Simulation summary

Formula; Space group; Functional; Formation enthalpy [eV atom⁻¹]
tetragonal Hf3Ba4O10; I4/mmm; r²SCAN; -3.6
tetragonal Ni9Mn2Nb; P4/mmm; r²SCAN; -0.2